Simulation summary

Crystal; System; Method; Remark; IR intensity per cell with the field normal to the surface [km/mol]
otherwise H-covered Si(001)-2×1; band of the symmetric Si-H stretch of SiH3 bonded to Ge (one mode per cell) at the reacting site after the step SiH4(g) → SiH3* + H* (at the two atoms of one dimer (bare Ge and bare Ge)), 2.4 nm² cell; r2SCAN+rVV10; "not checked against measurements; this method's intensities are noisy on Si and Ge, and weak ones by twofold or more; the product may have lower forms"; 31